DFT results

r2SCAN meta-GGA gives orthorhombic SiNCl (Pca2₁) a net magnetic moment of 0.00 μB per atom.

r2SCAN meta-GGA predicts that Ca2NF (R-3m) has a net magnetic moment of 0.00 μB per atom.